Computed values

1. TlRbO2 (R-3m, no. 166): DD-r2SCANH with spin-orbit coupling excess of the least direct gap over the band gap by DD-r2SCANH 0.11 eV
2. MgNaP (P4/nmm, no. 129): DD-r2SCANH excess of the least direct gap over the band gap by DD-r2SCANH 0.00 eV
3. barium borate (Pbcn, no. 60): DD-r2SCANH with spin-orbit coupling excess of the least direct gap over the band gap by DD-r2SCANH 0.04 eV
4. CdSrSbH (P4/nmm, no. 129): DD-r2SCANH with spin-orbit coupling excess of the least direct gap over the band gap by DD-r2SCANH 0.00 eV
5. SrAlSiH (P3m1): DD-r2SCANH with spin-orbit coupling excess of the least direct gap over the band gap by DD-r2SCANH 0.61 eV
6. PdTlCsF6 (F-43m, no. 216): DD-r2SCANH with spin-orbit coupling excess of the least direct gap over the band gap by DD-r2SCANH 0.01 eV
7. Al3BO6 (P2_1, no. 4): DD-r2SCANH excess of the least direct gap over the band gap by DD-r2SCANH 0.07 eV
8. ZnTl2Br4 (Ibam, no. 72): DD-r2SCANH with spin-orbit coupling excess of the least direct gap over the band gap by DD-r2SCANH 0.05 eV
9. Na5VO4(SO4) (Pmn21): DD-r2SCANH excess of the least direct gap over the band gap by DD-r2SCANH 0.03 eV
10. AlBe2LiS4 (Pmn2_1, no. 31): DD-r2SCANH excess of the least direct gap over the band gap by DD-r2SCANH 0.21 eV
11. lead hexafluorozirconate (Cmme, no. 67): DD-r2SCANH with spin-orbit coupling excess of the least direct gap over the band gap by DD-r2SCANH 0.11 eV
12. AlTl2RbF6 (Fm-3m, no. 225): DD-r2SCANH with spin-orbit coupling excess of the least direct gap over the band gap by DD-r2SCANH 0.00 eV
13. lutetium oxyfluoride (R-3m, no. 166): DD-r2SCANH with spin-orbit coupling excess of the least direct gap over the band gap by DD-r2SCANH 0.07 eV
14. cubic SZO (Pm-3m, no. 221): DD-r2SCANH with spin-orbit coupling excess of the least direct gap over the band gap by DD-r2SCANH 0.36 eV
15. AgCuB2S4 (I-4): DD-r2SCANH with spin-orbit coupling excess of the least direct gap over the band gap by DD-r2SCANH 0.11 eV
16. cubic perovskite strontium hafnate: DD-r2SCANH with spin-orbit coupling excess of the least direct gap over the band gap by DD-r2SCANH 0.17 eV